With r2SCAN, we obtain for BiFLa$_2$N in I$\bar{4}$m2 an ε$_2$ at 3 eV excluding the intraband (Drude) term of 6.6 and an ε$_2$ at 5 eV excluding the intraband (Drude) term of 8.2. With r2SCAN, we obtain for YHf2Ga2 in P4/mbm an ε$_2$ at 3 eV excluding the intraband (Drude) term of 11 and an ε$_2$ at 5 eV excluding the intraband (Drude) term of 9.9. Calculations on RbAu3Ga2 in Pnma with r2SCAN yield an ε$_2$ at 3 eV excluding the intraband (Drude) term of 9.2 and an ε$_2$ at 5 eV excluding the intraband (Drude) term of 4.4. Calculations on Ni$_8$TiY$_3$ in R3m with r2SCAN yield an ε$_2$ at 3 eV excluding the intraband (Drude) term of 14 and an ε$_2$ at 5 eV excluding the intraband (Drude) term of 7.0. With r2SCAN, we obtain for Pt$_2$Sr$_3$Zn$_9$ in Immm an ε$_2$ at 3 eV excluding the intraband (Drude) term of 8.0 and an ε$_2$ at 5 eV excluding the intraband (Drude) term of 4.5. With r2SCAN, we obtain for cubic double perovskite Ba$_2$CaO$_6$Re an ε$_2$ at 3 eV excluding the intraband (Drude) term of 0.32 and an ε$_2$ at 5 eV excluding the intraband (Drude) term of 3.1. With r2SCAN, we obtain for GeNi$_3$Zn$_2$ in P$\bar{3}$m1 an ε$_2$ at 0.5 eV excluding the intraband (Drude) term of 28, an ε$_2$ at 0.75 eV excluding the intraband (Drude) term of 12, an ε$_2$ at 1 eV excluding the intraband (Drude) term of 7.3, an ε$_2$ at 1.25 eV excluding the intraband (Drude) term of 8.1, an ε$_2$ at 1.5 eV excluding the intraband (Drude) term of 10 and an ε$_2$ at 2 eV excluding the intraband (Drude) term of 10. Calculations on CaMgPtIn in Cmc21 with r2SCAN yield an ε$_2$ at 0.5 eV excluding the intraband (Drude) term of 67, an ε$_2$ at 0.75 eV excluding the intraband (Drude) term of 47, an ε$_2$ at 1 eV excluding the intraband (Drude) term of 34, an ε$_2$ at 1.25 eV excluding the intraband (Drude) term of 27, an ε$_2$ at 1.5 eV excluding the intraband (Drude) term of 19 and an ε$_2$ at 2 eV excluding the intraband (Drude) term of 11. Calculations on AsRuTi in Pnma with r2SCAN yield an ε$_2$ at 3 eV excluding the intraband (Drude) term of 17 and an ε$_2$ at 5 eV excluding the intraband (Drude) term of 9.2. With r2SCAN, we obtain for AlBaGa$_2$Mg in I$\bar{4}$m2 an ε$_2$ at 0.5 eV excluding the intraband (Drude) term of 31, an ε$_2$ at 0.75 eV excluding the intraband (Drude) term of 28, an ε$_2$ at 1 eV excluding the intraband (Drude) term of 25, an ε$_2$ at 1.25 eV excluding the intraband (Drude) term of 23, an ε$_2$ at 1.5 eV excluding the intraband (Drude) term of 22 and an ε$_2$ at 2 eV excluding the intraband (Drude) term of 22. With r2SCAN, we obtain for L12 LaTl$_3$ in Pm$\bar{3}$m an ε$_2$ at 3 eV excluding the intraband (Drude) term of 7.6 and an ε$_2$ at 5 eV excluding the intraband (Drude) term of 4.9. With r2SCAN, we obtain for TiCu6Zn in C2/m an ε$_2$ at 3 eV excluding the intraband (Drude) term of 17 and an ε$_2$ at 5 eV excluding the intraband (Drude) term of 6.6. Calculations on Sc6CP2S3 in C2/m with r2SCAN yield an ε$_2$ at 0.5 eV excluding the intraband (Drude) term of 8.4, an ε$_2$ at 0.75 eV excluding the intraband (Drude) term of 4.0, an ε$_2$ at 1 eV excluding the intraband (Drude) term of 2.7, an ε$_2$ at 1.25 eV excluding the intraband (Drude) term of 1.9, an ε$_2$ at 1.5 eV excluding the intraband (Drude) term of 1.6 and an ε$_2$ at 2 eV excluding the intraband (Drude) term of 3.5. With r2SCAN, we obtain for La3Ni8Ga in R3m an ε$_2$ at 3 eV excluding the intraband (Drude) term of 18 and an ε$_2$ at 5 eV excluding the intraband (Drude) term of 9.8. With r²SCAN+rVV10, we obtain for F$_5$Se$_2$Si in C2/m an ε$_2$ at 3 eV excluding the intraband (Drude) term of 1.3 and an ε$_2$ at 5 eV excluding the intraband (Drude) term of 5.2. With r²SCAN+rVV10, we obtain for NbSe$_3$ (niobium triselenide) in P2$_1$/m an ε$_2$ at 3 eV excluding the intraband (Drude) term of 15 and an ε$_2$ at 5 eV excluding the intraband (Drude) term of 11. Calculations on LiMo6S8 in R-3 with r2SCAN yield an ε$_2$ at 3 eV excluding the intraband (Drude) term of 13 and an ε$_2$ at 5 eV excluding the intraband (Drude) term of 9.8. With r2SCAN, we obtain for SiV$_3$Zr$_2$ in P6$_3$/mmc an ε$_2$ at 0.5 eV excluding the intraband (Drude) term of 87, an ε$_2$ at 0.75 eV excluding the intraband (Drude) term of 64, an ε$_2$ at 1 eV excluding the intraband (Drude) term of 51, an ε$_2$ at 1.25 eV excluding the intraband (Drude) term of 41, an ε$_2$ at 1.5 eV excluding the intraband (Drude) term of 30 and an ε$_2$ at 2 eV excluding the intraband (Drude) term of 21. Calculations on Sr3SbSe4 in I4/mmm with r²SCAN+rVV10 yield an ε$_2$ at 0.5 eV excluding the intraband (Drude) term of 1.6, an ε$_2$ at 0.75 eV excluding the intraband (Drude) term of 0.40, an ε$_2$ at 1 eV excluding the intraband (Drude) term of 0.22, an ε$_2$ at 1.25 eV excluding the intraband (Drude) term of 0.12, an ε$_2$ at 1.5 eV excluding the intraband (Drude) term of 0.06 and an ε$_2$ at 2 eV excluding the intraband (Drude) term of 0.02. Calculations on In$_4$Pd$_{15}$Pt in P4/mmm with r2SCAN yield an ε$_2$ at 3 eV excluding the intraband (Drude) term of 10 and an ε$_2$ at 5 eV excluding the intraband (Drude) term of 5.9. With r²SCAN+rVV10, we obtain for NbNi$_2$Se$_2$Te in P2$_1$/m an ε$_2$ at 3 eV excluding the intraband (Drude) term of 11 and an ε$_2$ at 5 eV excluding the intraband (Drude) term of 6.6. With r2SCAN, we obtain for rhombohedral B$_{13}$C$_2$ an ε$_2$ at 3 eV excluding the intraband (Drude) term of 0.12 and an ε$_2$ at 5 eV excluding the intraband (Drude) term of 4.6. With r2SCAN, we obtain for Pd$_2$Pt$_2$Rh in R$\bar{3}$m an ε$_2$ at 0.5 eV excluding the intraband (Drude) term of 155, an ε$_2$ at 0.75 eV excluding the intraband (Drude) term of 99, an ε$_2$ at 1 eV excluding the intraband (Drude) term of 61, an ε$_2$ at 1.25 eV excluding the intraband (Drude) term of 42, an ε$_2$ at 1.5 eV excluding the intraband (Drude) term of 34 and an ε$_2$ at 2 eV excluding the intraband (Drude) term of 21. With r2SCAN, we obtain for Hf$_3$In$_2$PdPt$_2$Zn in Amm2 an ε$_2$ at 3 eV excluding the intraband (Drude) term of 14 and an ε$_2$ at 5 eV excluding the intraband (Drude) term of 11. Calculations on Ni$_5$TaZn$_4$ in P4/mmm with r2SCAN yield an ε$_2$ at 3 eV excluding the intraband (Drude) term of 9.1 and an ε$_2$ at 5 eV excluding the intraband (Drude) term of 8.9. With r2SCAN, we obtain for Ga$_3$La$_2$Ni in Cm an ε$_2$ at 3 eV excluding the intraband (Drude) term of 16 and an ε$_2$ at 5 eV excluding the intraband (Drude) term of 7.0. With r²SCAN+rVV10, we obtain for As$_2$SbY in Pm an ε$_2$ at 3 eV excluding the intraband (Drude) term of 17 and an ε$_2$ at 5 eV excluding the intraband (Drude) term of 9.5. Calculations on Cu$_4$MgZn$_8$ in I4/m with r2SCAN yield an ε$_2$ at 3 eV excluding the intraband (Drude) term of 15 and an ε$_2$ at 5 eV excluding the intraband (Drude) term of 4.0. Calculations on maucherite As$_8$Ni$_{11}$ with r2SCAN yield an ε$_2$ at 0.5 eV excluding the intraband (Drude) term of 80, an ε$_2$ at 0.75 eV excluding the intraband (Drude) term of 62, an ε$_2$ at 1 eV excluding the intraband (Drude) term of 49, an ε$_2$ at 1.25 eV excluding the intraband (Drude) term of 41, an ε$_2$ at 1.5 eV excluding the intraband (Drude) term of 28 and an ε$_2$ at 2 eV excluding the intraband (Drude) term of 19. With r2SCAN, we obtain for CoHf$_4$P in P4/mcc an ε$_2$ at 0.5 eV excluding the intraband (Drude) term of 99, an ε$_2$ at 0.75 eV excluding the intraband (Drude) term of 50, an ε$_2$ at 1 eV excluding the intraband (Drude) term of 38, an ε$_2$ at 1.25 eV excluding the intraband (Drude) term of 37, an ε$_2$ at 1.5 eV excluding the intraband (Drude) term of 27 and an ε$_2$ at 2 eV excluding the intraband (Drude) term of 17. With r2SCAN, we obtain for Au$_2$Nb$_3$Ti$_3$ in R32 an ε$_2$ at 0.5 eV excluding the intraband (Drude) term of 92, an ε$_2$ at 0.75 eV excluding the intraband (Drude) term of 81, an ε$_2$ at 1 eV excluding the intraband (Drude) term of 64, an ε$_2$ at 1.25 eV excluding the intraband (Drude) term of 56, an ε$_2$ at 1.5 eV excluding the intraband (Drude) term of 46 and an ε$_2$ at 2 eV excluding the intraband (Drude) term of 29. Calculations on PdRh$_2$Zr$_3$ in P4/mmm with r2SCAN yield an ε$_2$ at 0.5 eV excluding the intraband (Drude) term of 98, an ε$_2$ at 0.75 eV excluding the intraband (Drude) term of 43, an ε$_2$ at 1 eV excluding the intraband (Drude) term of 26, an ε$_2$ at 1.25 eV excluding the intraband (Drude) term of 18, an ε$_2$ at 1.5 eV excluding the intraband (Drude) term of 13 and an ε$_2$ at 2 eV excluding the intraband (Drude) term of 9.0.